{"compound": "clean Pd(111) surface after uptake of 11.4 Cl atoms/nm²", "system": "0.79 nm² cell", "method": "r2SCAN+rVV10", "remark": "a rebuilt layer, which a real surface needn't reach; from a provisional projection; its electronic state is in doubt; r2SCAN+rVV10's magnetism here may be an artefact", "average back-bond ICOHP to Pd before surface modification (bonds that stay intact, surface Pd that receives 1 added Cl) [eV]": -0.90, "avg. ICOHP (Pd–Pd back bonds, intact), after modification, surface Pd bound to 1 added Cl [eV]": -0.87}